DFT results

Zn5Se2Te3 [R3m, rhombohedral], biaxial ε∥ = -1%, (10-10) plane by GGA-PBE → directionally averaged hole effective mass (harmonic mean) 0.200 m0, ΔE vs. the undeformed cell 1.765 meV per atom, mean in-plane stress σ∥ (positive = tensile) -0.925 GPa
PbCs2GeI6 [Fm-3m, cubic], biaxial ε∥ = +2%, (001) plane by GGA-PBEsol → directionally averaged hole effective mass (harmonic mean) 0.087 m0, ΔE vs. the undeformed cell 5.175 meV per atom, mean in-plane stress σ∥ (positive = tensile) 0.891 GPa
MoWS4 [R3m, rhombohedral], biaxial ε∥ = -1.2%, (0001) plane by LDA → directionally averaged hole effective mass (harmonic mean) 0.686 m0
Al4GaYN6 [Cm, monoclinic] by rev-vdW-DF2 (remark: doubtful) → directionally averaged hole effective mass (harmonic mean) 3.152 m0